Hf-doped Σ5 (001) twist grain boundary in fcc Cu, substituting on the most open Cu site, one solute atom per 0.64 nm²
functional: r²SCAN
remark: this method missed its lab check; may depend strongly on the coverage
solute binding energy relative to a substitutional site in bulk Cu, negative if bound: -0.73 eV